Crystal, Symmetry, Theory, Result
ZnCo₂Ga, Fm3̄m, N12, density of electronic states g(E) within roughly 0.2 eV on either side of the Fermi level 0.521 states/eV per atom; mean carrier speed at the Fermi energy 3.975 10⁵ m/s
ZrNbWPd, Immm, HSEsol, density of electronic states g(E) within roughly 0.2 eV on either side of the Fermi level 0.572 states/eV per atom